Simulation summary

| Compound | Space group | Case | lab value | Functional | Remark | Result |
|---|---|---|---|---|---|---|
| Cs4AuAgAs2 | C2/m, #12 | - | - | r2SCAN | - | mass density 5.564 g/cc; average distance from each atom to its closest neighbor 3.131 Å; lattice constant a 8.035 Å; cell parameter along the b axis 11.15 Å; length of lattice vector c 6.572 Å; cell angle beta (conventional cell) 90.15 degrees |
| CdY2SiO6 | R-3, #148 | - | - | AM05 | - | computed energy band gap 3.5 eV |
| Ta3AsP2 | P-6m2, #187 | - | - | PET-OMat-S (machine-learned potential) | - | formation energy per atom -0.8 eV atom⁻¹ |
| Sc3GeSe2 | Immm | -1.5% uniaxial strain along [100] | - | HSE12 | - | N(E) within ~0.2 eV of E_F 0.237 states/eV per atom; strain energy 1.997 meV atom⁻¹; uniaxial stress (tension positive) -2.028 GPa |
| zinc-blende AlSb | - | biaxially strained by -1.5% in the (110) plane | unstrained AlSb (zincblende, F-43m): smallest direct gap = 2.22 eV (298 K, electroreflectance) | HSE06 | - | computed direct gap E_g,dir 2.305 eV |
| SnGe4Si | Cm, #8 | - | - | SevenNet-0 (machine-learned potential) | - | mean atomic volume 25 Å3/atom |
| Au3TaSeTe3 | R3m, #160 | - | - | optB88-vdW | - | lowest q = 0 optical phonon frequency ν_opt (minus sign if imaginary) 26.33 cm-1 |
| In4N2PSb | Cm, #8 | - | - | LDA | doubtful: it includes the strain energy of another functional's geometry | formation energy per atom 0.1 eV atom⁻¹ |
| Rb2AcBiS4 | P2/m | - | - | r2SCAN | doubtful | average electron effective mass 0.42 mₑ |
| Hg4SSe2Te | P-4m2, #115 | - | - | GAM | - | lowest q = 0 optical phonon frequency ν_opt (minus sign if imaginary) 11.87 cm-1 |
| NaMgP | R-3m, #166 | - | - | PET-MAD-S 1.6 (machine-learned potential) | - | mean atomic volume 21 Å3/atom |
| Al2NP | R3m | - | - | PBE0 | - | computed direct gap E_g,dir 1.080 eV |
| Ta2NbMo3 | R-3m, #166 | fixed Hf2NbMo3 cell | - | r2SCAN | - | out-of-plane (c-axis) ρλ product 13.51 10⁻¹⁶ Ω m² |
| ScGaN2 | R-3m | +1.6% uniaxial strain along [11-20] | - | r2SCAN | - | length of lattice vector c 14.85 Å; mass density 5.633 g/cc; average distance from each atom to its closest neighbor 2.135 Å; smallest first-neighbour distance of gallium 2.112 Å; longest Ga–X distance (X = first-shell neighbor) 2.187 Å; average transverse strain -0.418 % |
| Pb4SnTe5 | R-3m | -2% biaxial strain in the (0001) plane | - | MACE-MPA-0 (machine-learned potential) | - | lowest q = 0 optical phonon frequency ν_opt (minus sign if imaginary) 29.85 cm-1 |
| In6Al2P5As3 | Cm, #8 | - | - | PET-OMat-S (machine-learned potential) | - | mean atomic volume 26 Å3/atom |
| W2Rh | Fd-3m | - | - | HSE06 | - | mean atomic volume 16 Å3/atom |
| ZrTi2Se6 | R-3, #148 | biaxially strained by +3% in the (0001) plane | - | r2SCAN+D3(BJ) | - | mean atomic volume 24 Å3/atom |
| TaMoS3Te | P3m1 | - | - | r2SCAN+D3(BJ) | - | mean atomic volume 20 Å3/atom |
| Rb3ScBr6 | R-3, #148 | - | - | LAK | doubtful: it includes the strain energy of another functional's geometry | formation energy per atom -2.1 eV atom⁻¹ |
| NbCoSi | P-62m, #189 | - | - | PBEsol | - | mean atomic volume 13 Å3/atom |
| Cs2PbH4 | I4/mmm | - | - | sX-LDA | - | computed energy band gap 0.0 eV |
| HgPb3S3Se | R3m | - | - | HISS | - | mean atomic volume 25 Å3/atom |
| B2 MnPd | Pm-3m, #221 | applied [110]–[001] shear of +3.6% | - | PBEsol+SOC | not the ground state | magnetic moment per atom 2.2 Bohr magnetons per atom |